DFT results

[DD-r2SCAN] zincblende AsGa, complex of oxygen on the arsenic site and hydrogen in an interstitial position, total spin moment of 0 μB in the +2 charge state and 1 μB in the +1 charge state (remark: one charge is never the lowest (negative U)): transition level above valence band (+2/+1) = 0.49 eV, transition level below conduction band (+2/+1) = 0.86 eV
[HSE06 on r2SCAN geometries] amorphous In-Ga-Zn oxide (In:Ga:Zn = 1:2:1), In atom (with a share of the trapped electrons; neighbours O at 2.13, 2.16, 2.16 and 2.58 Å; nearest metal Zn at 2.59 Å; 2.55 Å from the defect) at an O vacancy holding one H (charge -1; as H on metal; the missing O was bonded to 1 In, 1 Ga and 1 Zn; nearest metals Ga at 1.8 Å, Zn at 2.1 Å, In at 2.6 Å, Zn at 3.0 Å and Ga at 3.2 Å) (remark: such values missed their lab check, which had only other elements; a learned potential made the glass; it may ionize in a larger cell; metals trap two of the electrons, and in HSE06 such forms are almost never as stable as charge +1): quadrupole coupling C_Q of ¹¹⁵In = -313 MHz, field-gradient asymmetry η = 0.31